DFT results

Task: estimate the DFT-HSE06 result for Fr2Te in Fm-3m.
Answer: computed energy gap 2.12 eV

Q: What does DFT-r2SCAN give for Ti5Ge in Cmcm?
A: The computed energy gap is 0.00 eV.

Q: What does G0W0 with spin-orbit coupling give for Ca3LaAs3 in P2_13?
A: The computed energy gap is 1.85 eV.

Q: What does DFT-r2SCAN give for ZnNbF6 in P2_1?
A: The computed energy gap is 0.53 eV.